Simulation summary

1. a-InGaZnO₄ cooled at a rate of 270 × 10¹² K/s, O atom (bonded to 1 In, 2 Ga and 1 Zn; 3.56 Å from the defect) at interstitial H (charge +1; as a hydroxyl; nearest metals Ga at 2.6 Å, Zn at 2.7 Å, In at 2.7 Å, In at 3.0 Å and In at 3.0 Å): HSE06 on r2SCAN geometries (remark: such values missed their lab check; a learned potential made the glass; includes a lasting rearrangement of the glass; the sign means little, as η is near 1) ¹⁷O C_Q 2.16 MHz
2. near-interface Si dangling bond backed by three O, SiO₂ on Si₀.₇₅Ge₀.₂₅(001) strained to Si, 3.6 Å into the amorphous SiO2 from interface 2, total charge 0, reaction: Si• + HCl → Si-Cl + H: r2SCAN + harmonic transition-state theory (remark: one path at one site in one model; the released atom ends up bonded, not free; an end point may not be fully relaxed; more than one step, with one saddle converged; the path dips below its start; only H's modes are counted, with one too many at the saddle; no tunnelling; not checked against measurements) hydrogen-to-deuterium isotope effect on the forward reaction rate at 125 °C 0.7, hydrogen-to-deuterium isotope effect on the forward reaction rate at 400 °C 0.8
3. 4H-SiC, defect pair of B on the C site and the C self-interstitial, 4H polytype, charge -1, Cs symmetry, local vibrational mode: the highest of 3 found about its light atoms, shared by the defect's C and B: PBEsol at r2SCAN's lattice harmonic wavenumber 1340 cm⁻¹
4. amorphous SiO₂ with 4.1 OH/nm², reaction O-H* + SiMe2(NMe2)2 → O-SiMe2(NMe2)* + HNMe2 (SiMe2(NMe2)2 = bis(dimethylamino)dimethylsilane), A = 1.45 nm², P = 10 Pa: transition-state theory on r2SCAN+rVV10 (remark: this method missed its lab check on sticking probabilities; one patch of a glass that a learned potential made; the slab has a lower form) activation energy of the reaction from the adsorbed state, from the local Arrhenius slope at 250 °C 0.60 eV, log10 of the forward prefactor in s⁻¹ at 250 °C, with the adsorbed state as the initial state 11.3, decadic logarithm of the rate coefficient in s⁻¹ for reaction out of the adsorbed state at 250 °C 5.5, log10(k_rev/s⁻¹) at 250 °C 1.1, log10 of the reactive uptake coefficient at 250 °C -2.9
5. gas-phase ion-pair formation e⁻ + MoCl3(PMe3) → MoCl2(PMe3)⁺ + Cl⁻ + e⁻: r2SCAN-D4//ωB97X-D3(BJ) (remark: not checked against measurements; a ground state's spin is unsure) thermochemical threshold Eth(0 K) 6.85 eV
6. gas-phase dissociative ionization e⁻ + InMe3(NHMe2) → InMe2(NHMe2) + CH3⁺ + 2 e⁻: B2GP-PLYP-D3(BJ)//ωB97X-D3(BJ) (remark: not checked against measurements) thermochemical threshold Eth(0 K) 12.57 eV
7. the gas-phase dissociative electron attachment e⁻ + Si(NH2)3 → Si(NH2)2 + NH2⁻: CCSD(T)//ωB97X-D3(BJ) (remark: not checked against measurements) thermochemical threshold Eth(0 K) 1.64 eV
8. amorphous In-Ga-O with In:Ga = 2:1, In atom (neighbours O at 2.02, 2.08, 2.09, 2.11 and 2.20 Å; nearest metal In at 3.08 Å; 5.28 Å from the defect) at an O vacancy (charge +1; the missing O was bonded to 2 In and 2 Ga; nearest metals Ga at 1.8 Å, In at 2.5 Å, Ga at 2.6 Å, In at 2.8 Å and Ga at 3.4 Å): LAK on r2SCAN geometries (remark: not checked against measurements; a learned potential made the glass; it may ionize in a larger cell; the isotropic part lacks core polarization; this form is never the stable one in HSE06) isotropic hyperfine parameter a for In-115 116 MHz, principal value of A(¹¹⁵In) with the smallest magnitude 111 MHz, principal value of A(¹¹⁵In) with the second-largest magnitude 112 MHz, principal value of A(¹¹⁵In) with the largest magnitude 126 MHz
9. B4 ZnO, Pd on the Zn site, spin-polarized, total moment 3 μB at charge state +1 and 2 μB at charge state 0: DD-r2SCAN (remark: such values missed their lab check) vertical transition energy for radiative electron capture, initial charge state +1 1.00 eV, vertical defect-to-conduction-band transition energy, initial charge 0 2.65 eV, Eem^vert (h⁺ capture, initial q = 0) 0.69 eV, vertical valence-band-to-defect transition energy, initial charge +1 2.35 eV
10. free pair of neutral cesium and lutetium atoms, lowest electronic state found, unrestricted calculation: scalar-relativistic r2SCAN Nα − Nβ at R = 1.1 Å 0.00, Nα − Nβ at R = 1.2 Å 0.00, Nα − Nβ at R = 1.3 Å 2, Nα − Nβ at R = 1.8 Å 2, Nα − Nβ at R = 2 Å 2, Nα − Nβ at R = 2.2 Å 2
11. BH2 adsorbed on Ir(111) precovered with 13.6 F per nm², 1.03 nm² cell: RPBE//rev-vdW-DF2 (remark: the same calculation in rev-vdW-DF2 missed its lab check on clean surfaces) E_form using BH₃ gas and H₂ gas as references 0.09 eV, ΔE_ads relative to the clean surface (positive = weaker adsorption) 1.84 eV
12. gas-phase dissociative ionization e⁻ + Ru(C4H6)(CO)3 → Ru(CO)3⁺ + 1,3-C4H6 + 2 e⁻, ligand: butadiene: r2SCAN-D4//ωB97X-D3(BJ) (remark: not checked against measurements) thermochemical threshold Eth(0 K) 10.44 eV
13. wurtzite-phase GaN(0001) layer between two iridium (111) contacts held at the same potential, idealized single-domain stack with sharp interfaces, film of 8 cation planes, its in-plane lattice imposed on cubic close-packed Ir: RPBE on r2SCAN+rVV10 geometries (remark: not checked against measurements) electric field across the film thickness (negative when opposing the polarisation) 3.0 MV/cm
14. free-standing (1̄11) slab of monoclinic (P21/c) HfO₂ with 5 cation layers, 5 H₂O adsorbed on each surface per 44 Å² cell: r2SCAN on r2SCAN+rVV10 geometries (remark: not checked against measurements; some molecules are loosely bound and turn easily; sensitive to the arrangement of H) size of the vacuum-level shift from one face to the other 0.00 eV
15. amorphous Si₃N₄ with 4.3×10¹⁴ cm⁻² NH₂ and 4.3×10¹⁴ cm⁻² NH, dimethylbis(methylcyclopentadienyl)hafnium adsorbed on a full inhibitor layer of acetylacetone (enol) (bound by Hacac + NH2* → C5H7O2* + NH3; 3.4 per nm²), A = 1.16 nm² per cell: transition-state theory on optB88-vdW//r2SCAN+rVV10 (remark: not checked against measurements; one patch of a glass that a learned potential made; the slab has a lower form; with estimated vibrations) kB T² d ln k_des/dT for molecular desorption at 250 °C 0.87 eV, log10 of the rate constant for non-dissociative desorption in s⁻¹ at 150 °C 8.0, log10 of the rate constant for non-dissociative desorption in s⁻¹ at 250 °C 10.0, log10 of the rate constant for non-dissociative desorption in s⁻¹ at 350 °C 11.3
16. splitting of CHOH* into co-products CH* and OH* on the (101̄1) face of ruthenium: harmonic transition-state theory on optB88-vdW//rev-vdW-DF2 (remark: the same calculation in rev-vdW-DF2 missed its lab check on barriers) 200 °C forward rate constant, log10(k/s⁻¹) 11.0, 300 °C forward rate constant, log10(k/s⁻¹) 11.4, 400 °C forward rate constant, log10(k/s⁻¹) 11.6, log10 of the reverse rate constant in s⁻¹ at 300 °C, per site at unit coverages -4.2
17. the reaction Mo(C6H6)(CO)3(g) + 6 HCOOH(g) → Mo(s) + 15 CO(g) + 9 H2(g): RPBE//rev-vdW-DF2 (remark: this method missed its lab check, putting depositions too far uphill) electronic energy change of the reaction, ΔE 14.69 eV, ΔG at 200 °C with each gas at 1 bar 0.68 eV, ΔG at 300 °C with each gas at 1 bar -1.70 eV, ΔG at 400 °C with each gas at 1 bar -4.09 eV
18. hydroxylated monoclinic ZrO2(-111), with 4.5 bridging OH per nm², reaction C4H9S* + H* → BuSH at a full inhibitor layer of butanethiol (bound by BuSH + OH* → C4H9S* + H2O; 3.0 per nm²), 1.33 nm² cell: transition-state theory on ωB97M-V//r2SCAN+rVV10 (remark: r2SCAN+rVV10 missed its lab check on layers' densities and losses; the loss may only thin the layer) lg(r_net / s⁻¹) per site, competing pathways excluded, T = 150 °C -5.0, lg(r_net / s⁻¹) per site, competing pathways excluded, T = 250 °C -0.5, lg(r_net / s⁻¹) per site, competing pathways excluded, T = 350 °C 2.5, lg(r_net / s⁻¹) per site, competing pathways excluded, T = 450 °C 4.7
19. CH₃N(CH)CHCHNCH₃ on Co/Si-terminated CoSi(100): r2SCAN+rVV10//rev-vdW-DF2 (remark: the same calculation in rev-vdW-DF2 missed its lab check; the slab's lower magnetic state isn't used) energy of formation from CH₄(g), NH₃(g) and H₂(g) 5.47 eV
20. MgO(100) (clean surface), surface Mg atom (bonded to 5 O, and to O of the adsorbate; 0.1 Å above the adsorbate-free surface's top heavy atom; one of 2 alike) beside reacted acetic acid (split into C2H3O2 (on Mg) and H (on O)), adsorption density 0.71 nm⁻²: r2SCAN on r2SCAN+rVV10 geometries (remark: other products may be lower) Mg Bader charge (ground state) 1.69 e, final-state Bader charge of Mg, including the core-hole charge 2.29 e, spread of initial-state Mg 2p3/2 binding-energy shifts over like sites (maximum minus minimum) 0.11 eV
21. amorphous In-Ga-O with In:Ga = 1:5, metal with a share of the trapped electrons at an O vacancy holding one H (charge -1; with two electrons trapped on metals): HSE06 on r2SCAN geometries (remark: such values missed their lab check; a learned potential made the glass; some sites include a lasting rearrangement of the glass; most sites are probably less stable than at charge +1) average magnitude of C_Q(⁷¹Ga) over 7 such Ga sites 19.2 MHz, ⁷¹Ga QCC magnitude (C_Q), min. of 7 sites where the metal is Ga 6.4 MHz, maximum magnitude of C_Q(⁷¹Ga) over 7 such Ga sites 26.4 MHz, 1σ spread in the absolute ⁷¹Ga quadrupole coupling constant C_Q across 7 sites where the atom is Ga 6.6 MHz
22. VN (space group P6̄m2, hexagonal), Cu dissolved, rich limits from the elemental reference phases or the onset of spontaneous vacancy formation, neglecting secondary compound phases: PBEsol on r2SCAN geometries (remark: the same calculation in r2SCAN missed its lab check; this route is in doubt) activation energy for V-vacancy-mediated diffusion at equilibrium under V-rich conditions, referenced to the most stable site 6.87 eV, equilibrium activation energy Q for diffusion via N vacancies in the V-rich limit, measured from its lowest-energy site 4.71 eV, equilibrium activation energy Q for diffusion via V vacancies in the N-rich limit, measured from its lowest-energy site 4.11 eV, equilibrium activation energy for diffusion by the N vacancy mechanism, relative to its most stable site (N-rich limit) 12.98 eV
23. Cl/Si(001)-(2×1) (fully covered apart from the reacting sites), band of the Si-H stretch of SiH bonded to three Si (one mode per cell) at the reacting site after the step H2Se(g) → SeH* + H* (at the two atoms of one dimer (bare Si and bare Si)), in-plane cell area of 2.4 nm²: rev-vdW-DF2 (remark: not checked against measurements; the product may have lower forms) IIR per cell (E ⊥ surface) 2.9 km/mol
24. amorphous multicomponent oxide with In, Ga and Zn cations in a mole ratio of 1:3:6, Zn atom (bonded to 4 O; 3.03 Å from the defect) at an O vacancy (charge +2; the missing O was bonded to 2 Ga and 1 Zn; nearest metals Ga at 1.8 Å, Zn at 2.0 Å, Ga at 2.7 Å, Zn at 3.0 Å and Zn at 3.5 Å): HSE06 on r2SCAN geometries (remark: such values missed their lab check; a learned potential made the glass; includes a lasting rearrangement of the glass; the sign means little, as η is near 1) zinc-67 quadrupolar coupling C_Q -20.7 MHz
25. O dangling bond (backed by one Si) near the interface of SiO2 on Si(001) under 1.5% biaxial compression, 5.4 Å into the amorphous SiO₂ from interface 1, EF at the VBM of Si, vs. H₂ molecules: HISS (remark: one site in one model; a nearby site is lower; a lower state of another sort isn't counted; not checked against measurements) E_f from the H-passivated site, q = -1 3.28 eV
26. amorphous In-Zn-O with In:Zn = 1:3, In atom (bonded to 6 O; 3.55 Å from the defect) at an O vacancy holding one H (charge +1; as H on metal; the missing O was bonded to 1 In and 3 Zn; nearest metals Zn at 1.9 Å, Zn at 1.9 Å, Zn at 2.5 Å, In at 2.7 Å and In at 3.3 Å): HSE06 on r2SCAN geometries (remark: such values missed their lab check, which had only other elements; a learned potential made the glass; the structure isn't a minimum in HSE06) indium-115 quadrupolar coupling C_Q 96 MHz
27. gas-phase proton-transfer reaction BCl₃ + HN(CH₃)₂ → BCl₂N(CH₃)₂ + HCl: transition-state theory with Eckart tunneling on CCSD(T)//ωB97X-D3(BJ) (remark: the same calculation in ωB97M-V missed its lab check on rates; overstated, as the saddle lies below the reactants) log10 k at 100 °C (high-pressure limit, k in cm³ molecule⁻¹ s⁻¹) -13.8, log10 k at 200 °C (high-pressure limit, k in cm³ molecule⁻¹ s⁻¹) -13.9, log10 k at 300 °C (high-pressure limit, k in cm³ molecule⁻¹ s⁻¹) -14.0, log10 k at 400 °C (high-pressure limit, k in cm³ molecule⁻¹ s⁻¹) -14.0
28. hexagonal Ni₂P, DFT-r2SCAN optimised crystal structure: HSE06 + Boltzmann transport with a constant mean free path (remark: the same calculation in r2SCAN missed its lab check) apparent carrier concentration from the magnitude of the mean Hall coefficient at 295 K 3.92 ×10²² cm⁻³, μH(295 K) per nm of mean free path 1.14 cm2/V·s
29. gaseous CoCp(OH2), name: aqua(cyclopentadienyl)cobalt: ωB97X-D3(BJ) shortest centre–ligand Co–C bond distance 2.118 Å, longest centre–ligand distance r_max(Co–C) 2.167 Å, interatomic distance d(Co-O) 2.076 Å, Cp(centroid)–Co–O 157 deg
30. Cl occupying the oxygen site in amorphous 2:3:1 In-Ga-Zn oxide, site: O, original coordination: 2 Ga (1.84, 1.85 Å) + 1 In (2.16 Å), Fermi level: CBM, reference states: ½Cl₂ and ½O₂: HSE06 (relaxed in HSE06) (remark: a learned potential made the glass; not checked against measurements; one site in one model) defect formation energy E^f[X^q] for q = +1 2.33 eV
31. gas-phase dissociative ionization e⁻ + Sn(NEtMe)3 → Sn(NEtMe)2 + NEtMe⁺ (rearranged) + 2 e⁻: B2GP-PLYP-D3(BJ)//ωB97X-D3(BJ) (remark: not checked against measurements) thermochemical threshold Eth(0 K) 5.91 eV
32. the gas-phase dissociation Zr(SH)4 → Zr(SH)3 + SH: PBE0-D3(BJ)//ωB97X-D3(BJ) (remark: not checked against measurements) D_0 3.80 eV